DFT results

r2SCAN+rVV10 on rev-vdW-DF2 geometries gives an ordered monolayer of the amine C10H6F17N (R-NH2 → RNH2*, R = 1H,1H,2H,2H-perfluorodecyl) on bare Co(0001) (3.81 molecules per nm², 2 per cell) (remark: not checked against measurements; uncertain by about 0.2 μB) a spin moment of the ferromagnetic slab after coating minus that before of -0.1 μB per molecule. PBEsol ΔSCF on r2SCAN+rVV10 geometries predicts that an N atom (bonded to 2 C and Hf, and to Ga of the surface) of intact adsorbed Hf(NEtMe)4 on amorphous InGaZnO$_4$ with a surface OH density of 6.9 nm⁻² (areal coverage of 0.43 per square nanometer) (remark: its lab check passed, but had no case like this; one small patch, and a learned potential made the glass; the surface is metastable, as it has a lower form; at best metastable, as a reacted form is lower) has a N 1s core-level binding energy (CLBE, from the surface's pre-adsorption vacuum level, aligned to one measured peak) of 403.40 eV.